Simulation summary

Crystal; Space group; Case; Theory; Remark; Result
wurtzite AlN; P63mc; N vacancy; r2SCAN with HSE06 band edges; -; "E_ZPL (hole capture, initial charge 0) 4.27 eV; E_rel (h⁺ capture at q = 0) 0.94 eV; avg. phonon energy (h⁺ capture at q = 0) 67 meV; S (Huang–Rhys, lower bound) for h⁺ capture at q = 0 14.2; crossing-point barrier for nonradiative multiphonon hole capture by the center in charge state 0 2.92 eV; luminescence peak if a centre of charge 0 captures a hole radiatively 3.32 eV"
groatite (NaCaMn₂(HPO₄)₂(PO₄)); -; (010) face, terminated by half a layer of H₄O₄ over Na, from the bulk band edges; r2SCAN+U; -; ionization energy 5.9 eV
InAl7N8; Cm; Si on Al's site, site 4b at 0.25 0.25 0.5, in equilibrium with the phases into which the crystal would decompose; r2SCAN with HSE06 band edges; -; "formation energy at the VBM for charge state +1 -2.28 eV; formation energy at the VBM for charge state 0 2.19 eV"
ScSn₂; I4₁/amd; (001) face, terminated by Sc over Sn; r²SCAN; -; work function φ 3.3 eV
LiTaO₃ (lithium metatantalate); Pnma; Cl-on-O substitution (ClO), 8d site (0.2, 0.6, 0.71), growth conditions most favorable to the defect; r2SCAN with HSE06 band edges; further charges may be stable; formation energy at the VBM for charge state +1 -1.04 eV
quadruple perovskite YCu₃Fe₄O₁₂; Im-3; (100) face, terminated by half a layer of Fe over 2 O; r2SCAN+U; -; "occupied surface-state energy relative to the VBM 0.50 eV; average surface stress (fxx + fyy)/2 (positive in tension) 0.1 N/m"
rock salt scandium mononitride; Fm-3m; (110) face, terminated by ScN over ScN; r²SCAN; -; surface formation energy 3.0 J m-2
Zr₅Ge₂.₂₅Ir₀.₇₅; P6₃/mcm; disordered solid solution; r²SCAN; -; "energy of mixing 48.5 meV per atom; regular-solution interaction parameter 0.690 eV per shared site; mass per unit volume 7.96 g/cm3; relative volume of mixing ΔV_mix/V_Vegard 0.9 %"
CuScOSe; P4/nmm; (102) surface, ending in CuO over Se, from the bulk band edges; HSE06; -; ionization energy 5.3 eV
Sc9Ga3O2; P-3m1; (10-10) surface, ending in half a plane of Sc over ScGaO, 2 Sc and ScGa; r²SCAN; -; average surface stress (fxx + fyy)/2 (positive in tension) 0.5 N/m
TaSe₂ (tantalum(IV) selenide); R-3m; (01-111) face, terminated by Se over Se, Ta and Se; r2SCAN+rVV10; -; average surface stress (fxx + fyy)/2 (positive in tension) 0.3 N/m
Y₃ScO₆; Ia-3; vacant O site (VO); r2SCAN with HSE06 band edges; -; "N_unpaired (q = +2) 0.00; N_unpaired (q = +1) 1; N_unpaired (q = 0) 0.00; N_unpaired (q = -1) 1; N_unpaired (q = -2) 0.00"
LaSb₃Te₆; P2₁/m; vacant Te site (VTe), 2e (0.13, 0.25, 0.48); HSE06; further charges may be stable; "(+2/0) level relative to the valence band maximum 0.43 eV; (+2/0) level's depth below the conduction band minimum 0.40 eV"
Ca₄MgSi₂N₆; Fddd; vanadium-on-Mg substitution, at the defect's most favorable μ limit; r2SCAN with HSE06 band edges; -; formation energy with the Fermi level at midgap 1.37 eV
InGaN₂; I-42d; Ga-on-In antisite (GaIn), chemical potentials set by the host's decomposition products; r2SCAN with HSE06 band edges; -; formation energy at the VBM for charge state 0 0.17 eV
CdGaPS; R3m; vacant Cd site (VCd); r2SCAN with HSE06 band edges; further charges may be stable; luminescence band width at 300 K for capture of an electron by the defect with charge -1 0.41 eV
MgZn2O3; Imm2; (010) surface, ending in ZnO over MgO; r²SCAN; -; "occupied surface-state energy relative to the VBM 0.12 eV; average surface stress (fxx + fyy)/2 (positive in tension) -1.2 N/m"
perovskite YTiO₃; -; (001) face, terminated by 2 O over O; r²SCAN; -; local moment on the titanium atoms nearest the surface 0.42 μ_B
PbInBr₃; P2₁/m; -; r2SCAN+rVV10; -; "convex hull distance ΔE_hull 47 meV per atom; cohesive energy 2.93 eV atom⁻¹; mass per unit volume 5.30 g/cm3; formation energy per atom including spin-orbit coupling -0.831 eV atom⁻¹"
CaPd₂Si₂; I4/mmm; (101) face, terminated by half a layer of Ca over Pd; r²SCAN; -; average surface stress (fxx + fyy)/2 (positive in tension) 0.9 N/m
K₂OsCOBr₅; Pnma; (100) face, terminated by O over Br, C and OsBr₂, from the bulk band edges; r2SCAN+rVV10; -; ionization energy 6.5 eV
double perovskite NaLa₂OsO₆; -; (001) face, terminated by half a layer of La over O; r²SCAN; -; shift of the outer La atoms toward the vacuum, relative to the slab midplane -0.38 Å
HfGa₂; I4₁/amd; neutral vacant Ga site (VGa), 8e (0, 0.25, 0.12), Ga-rich environment; r²SCAN; -; defect formation enthalpy ΔHf 1.0 eV
monoclinic gallia; -; Ca–Li complex (CaGa–LiGa); HSE06; -; "pair binding energy (Fermi energy at mid-gap, isolated defects minus complex) -0.27 eV; pair binding energy (Fermi energy at the conduction band edge, isolated defects minus complex) -0.88 eV; pair binding energy (neutral defects, isolated defects minus complex) 1.84 eV"
SrCa(CO₃)₂; Pmc2₁; La-on-Sr substitution (LaSr), at the defect's most favorable μ limit; r2SCAN with HSE06 band edges; further charges may be stable; formation energy with the Fermi level at midgap 0.14 eV
Fe₀.₅Sn₀.₅Pt₃; Pm-3m; disordered solid solution; r²SCAN; -; "mean absolute spin magnetic moment within Fe atomic spheres 3.67 μ_B; mean absolute spin magnetic moment within Pt atomic spheres 0.07 μ_B"
Ti₅Si₄; P4₁2₁2; (001) face, terminated by half a layer of Ti over Ti and Si; r²SCAN; -; work function φ 3.9 eV
Ba₂La₂Se₅; Cmce; (201) face, terminated by La over BaSe₂, from the bulk band edges; HSE06; -; electron affinity (EA) 2.3 eV
GeO₂ (germanium oxide); P4₂/mnm; Ta interstitial migration, rutile, triply positive; HSE06; -; migration energy (Em) parallel to [0 0 1] 2.96 eV
HgCdTe₂; P3m1; Nd-on-Hg substitution (NdHg); r2SCAN+rVV10 with HSE06 band edges; 4f levels left out; "(+1/0) level relative to the valence band maximum 0.61 eV; (+1/0) level's depth below the conduction band minimum 0.00 eV"
AgInTeS; I2₁2₁2₁; (101) face, terminated by Ag over S, from the bulk band edges; HSE06; -; ionization energy 5.9 eV
Er₃CuSnS₇; P6₃; vacant Sn site (VSn); HSE06; 4f levels left out; "(−2/−4) level relative to the valence band maximum 1.89 eV; (−2/−4) level's depth below the conduction band minimum 0.59 eV"